Simulation summary

We ran r2SCAN on a vacancy of Al next to interstitial H in wurtzite AlN (space group P63mc) (charge -1, C1 but nearly Cs symmetry, local vibrational mode: the 3rd highest of 3, a bend or wag of H across its bond to N) and found that its harmonic ¹⁴N → ¹⁵N isotope shift for an N atom 1.03 Å from the defect H atom is -4.2 1/cm.